Simulation summary

Si(110)–SiO2 interface model 2, Si atom (bonded to 1 O at 1.64 Å and 3 Si at 2.31 to 2.33 Å; 2.0 Å into the Si from the interface) in a stack by HSE06 ΔSCF (remark: atoms' shifts narrowly missed their lab check; one small model of the interface; the frozen core made Si's shifts 12% too large in test molecules) => Si 2p chemical shift from the average binding energy in the bulk-like region of the elemental Si 0.65 eV
Si (silicon), pair made of a substitutional As impurity and a Si vacancy, charge +1, atom: Si with 3 Si at 2.34 to 2.36 Å and 1 As at 2.41 Å, 2.4 Å from the defect by HSE06 ΔSCF on r²SCAN geometries (remark: such values missed their lab check; one k-point can split like atoms by about 0.3 eV; the frozen core may make Si's shifts 10 to 20% too large) => Si 2p core-level shift (CLS) referenced to the ideal bulk crystal 0.42 eV
SiO2 on the (0001) and (000-1) surfaces of 4H-SiC, Si atom (bonded to 4 O at 1.61 to 1.63 Å; 4.7 Å into the amorphous SiO2 from the interface at the C face (000-1) of 4H-SiC) in a stack by HSE06 ΔSCF (remark: atoms' shifts narrowly missed their lab check; one small model of the interface; the frozen core made Si's shifts 12% too large in test molecules; includes this model's interface dipole) => ΔBE(Si 2p) vs. the 4H-SiC interior mean 2.79 eV